1. Ca12Hf5GeO24 (space group P2/m, No. 10): r2SCAN meta-GGA volumetric mass density 5.62 g/cm^3, formation energy with respect to competing phases 31 meV per atom, E_coh 6.45 eV/atom
2. IrZn (space group P-6m2, No. 187): r2SCAN meta-GGA volumetric mass density 15.46 g/cm^3, formation energy with respect to competing phases 20 meV per atom, E_coh 4.52 eV/atom, total density of states (TDOS) at E_F 0.37 per eV per atom
3. Nb2PdS6 (space group C2/m): r2SCAN+rVV10 volumetric mass density 4.46 g/cm^3, formation energy with respect to competing phases 11 meV per atom, E_coh 5.01 eV/atom, total density of states (TDOS) at E_F 0.13 per eV per atom
4. Cu4S3 (space group P63/m, No. 176): r2SCAN meta-GGA volumetric mass density 4.35 g/cm^3, formation energy with respect to competing phases 37 meV per atom, E_coh 3.73 eV/atom, total density of states (TDOS) at E_F 0.82 per eV per atom
5. Ba2Pt2CdZn (space group P-4m2, No. 115): r2SCAN meta-GGA volumetric mass density 8.85 g/cm^3, E_coh 3.65 eV/atom, total density of states (TDOS) at E_F 0.211 per eV per atom
6. Ti6O7 (space group P3121, No. 152): r2SCAN meta-GGA volumetric mass density 4.80 g/cm^3, formation energy with respect to competing phases 37 meV per atom, E_coh 6.60 eV/atom, total density of states (TDOS) at E_F 0.24 per eV per atom
7. Y2WOs3Si4 (space group C222, No. 21): r2SCAN meta-GGA volumetric mass density 10.23 g/cm^3, formation energy with respect to competing phases 92 meV per atom, E_coh 6.55 eV/atom, total density of states (TDOS) at E_F 0.54 per eV per atom
8. Zr6CuAu2 (space group I4/mmm, No. 139): r2SCAN meta-GGA volumetric mass density 9.03 g/cm^3, formation energy with respect to competing phases 14 meV per atom, E_coh 5.33 eV/atom, total density of states (TDOS) at E_F 0.54 per eV per atom
9. Ca3GeSe3S (space group Pmn21): r2SCAN+rVV10 volumetric mass density 3.93 g/cm^3, formation energy with respect to competing phases 39 meV per atom, E_coh 4.55 eV/atom
10. tetragonal SrWO4: r2SCAN+U volumetric mass density 6.33 g/cm^3, formation energy with respect to competing phases -115 meV per atom; vs expt.: density = 6.372 g/cm³ (tetragonal, X-ray)
11. MgIn2N2 (space group R-3m): r2SCAN meta-GGA volumetric mass density 6.43 g/cm^3, formation energy with respect to competing phases 12 meV per atom, E_coh 3.57 eV/atom
12. CsAgBr2 (space group Cmcm, No. 63): r2SCAN+rVV10 volumetric mass density 5.03 g/cm^3, formation energy with respect to competing phases -6 meV per atom, E_coh 2.98 eV/atom
13. Cu2MgTiTe4 (space group P-42m, No. 111): r2SCAN+rVV10 volumetric mass density 5.16 g/cm^3, E_coh 3.70 eV/atom
14. Nb49Ge15 (space group P1, No. 1), treated as non-magnetic: r2SCAN meta-GGA volumetric mass density 8.33 g/cm^3, E_coh 6.15 eV/atom, total density of states (TDOS) at E_F 0.679 per eV per atom
15. ScMoO3 (space group Pnma, No. 62): r2SCAN meta-GGA volumetric mass density 5.65 g/cm^3, formation energy with respect to competing phases 172 meV per atom, E_coh 6.33 eV/atom
16. PdMo13S26 (space group P-3): HSE06+D3 volumetric mass density 5.33 g/cm^3, formation energy with respect to competing phases 28 meV per atom